DFT results

Q: What does DFT-PBE give for a (001) slab of Co (cobalt) (Fm-3m) (8.8-Å-thick slab)?
A: The average nearest-neighbour interatomic distance is 2.449 Å, the height difference between the highest and lowest nuclei in the film is 6.936 Å and the minimum atomic pair distance r_min is 2.440 Å.

Task: estimate the DFT-PBEsol result for zinc blende aluminum phosphide(110) surface (F-43m) (7.7-Å-thick slab).
Answer: average nearest-neighbour interatomic distance 2.337 Å, height difference between the highest and lowest nuclei in the film 6.212 Å and minimum atomic pair distance r_min 2.329 Å

Q: What does DFT-PBEsol give for the (001) surface of Pd (Fm-3m) (3.9 Å film)?
A: The average nearest-neighbour interatomic distance is 2.690 Å, the height difference between the highest and lowest nuclei in the film is 1.867 Å and the minimum atomic pair distance r_min is 2.690 Å.

Q: What does r2SCAN+D3(BJ) give for an atomically thin sheet of ordered GaSe0.5S0.5 (P3m1) (N = 3 layers)?
A: The average nearest-neighbour interatomic distance is 2.393 Å, the thickness t measured between outermost atomic centres is 20.48 Å and the average layer-to-layer distance is 7.907 Å.

Q: What does DFT-PBE give for the (10-10) surface of PbS (P63mc) (3.6 Å film)?
A: The average nearest-neighbour interatomic distance is 2.809 Å, the height difference between the highest and lowest nuclei in the film is 1.447 Å and the minimum atomic pair distance r_min is 2.809 Å.

Task: estimate the DFT (LDA) result for MnCo2(0001) surface (P-3m1) (5.9-Å-thick slab) (remark: doubtful).
Answer: average nearest-neighbour interatomic distance 2.341 Å, height difference between the highest and lowest nuclei in the film 3.777 Å and minimum atomic pair distance r_min 2.341 Å

Task: estimate the DFT-PBEsol result for the (11-20) surface of CuYOS (R3m) (7.6 Å film).
Answer: average nearest-neighbour interatomic distance 2.138 Å, height difference between the highest and lowest nuclei in the film 6.594 Å and minimum atomic pair distance r_min 2.031 Å

Task: estimate the DFT-PBEsol result for BaMoS3(10-10) surface (P63/mmc) (17.3-Å-thick slab).
Answer: average nearest-neighbour interatomic distance 2.580 Å, height difference between the highest and lowest nuclei in the film 15.42 Å and minimum atomic pair distance r_min 2.412 Å

Task: estimate the DFT-PBE result for NaBiSSe(100) surface (Pmn21) (6.3-Å-thick slab).
Answer: average nearest-neighbour interatomic distance 2.730 Å, height difference between the highest and lowest nuclei in the film 5.980 Å and minimum atomic pair distance r_min 2.653 Å

Task: estimate the DFT-PBE result for NaCl-type tin monoselenide(001) surface (6.0-Å-thick slab).
Answer: average nearest-neighbour interatomic distance 2.726 Å, height difference between the highest and lowest nuclei in the film 2.729 Å and minimum atomic pair distance r_min 2.726 Å

Q: What does DFT-PBE give for Pb3SSeTe(11-20) surface (P3m1) (8.9-Å-thick slab)?
A: The average nearest-neighbour interatomic distance is 2.855 Å, the height difference between the highest and lowest nuclei in the film is 7.224 Å and the minimum atomic pair distance r_min is 2.753 Å.

Task: estimate the DFT-PBE result for epsilon-dititanium nitride(100) surface (19.8-Å-thick slab).
Answer: average nearest-neighbour interatomic distance 2.065 Å, height difference between the highest and lowest nuclei in the film 18.84 Å and minimum atomic pair distance r_min 1.979 Å

Q: What does DFT-r2SCAN give for rutile molybdenum dioxide(001) surface (P42/mnm) (6.7-Å-thick slab)?
A: The average nearest-neighbour interatomic distance is 1.916 Å, the height difference between the highest and lowest nuclei in the film is 5.293 Å and the minimum atomic pair distance r_min is 1.872 Å.

Q: What does DFT-PBE give for MoSiC2(11-20) surface (R3m) (4.7-Å-thick slab)?
A: The average nearest-neighbour interatomic distance is 1.881 Å, the height difference between the highest and lowest nuclei in the film is 3.334 Å and the minimum atomic pair distance r_min is 1.822 Å.

Q: What does DFT-PBEsol give for TiCu(11-20) surface (P-6m2) (7.9-Å-thick slab)?
A: The average nearest-neighbour interatomic distance is 2.448 Å, the height difference between the highest and lowest nuclei in the film is 6.828 Å and the minimum atomic pair distance r_min is 2.380 Å.

Q: What does PBE+D3(BJ) give for an atomically thin sheet of BiSbSe3 (R3m) (N = 2 layers)?
A: The average nearest-neighbour interatomic distance is 2.862 Å, the thickness t measured between outermost atomic centres is 16.43 Å and the average layer-to-layer distance is 9.478 Å.